{"formula": "[Cu(CH4N2O)(H2O)5]²⁺ in aqueous solution", "case": "octahedral, doublet, ligand bound by 1 carbonyl O; ligand, in any protonation state: urea", "xc": "B3LYP-D4/C-PCM with 12 explicit outer waters", "mean bond length from Cu to the ligand's carbonyl O [Å]": 2.025, "mean copper–oxygen distance for inner-sphere water ligands [Å]": 2.178, "total number of HBs donated to the outer solvating waters": 11, "total number of HBs accepted from the outer solvating waters": 4}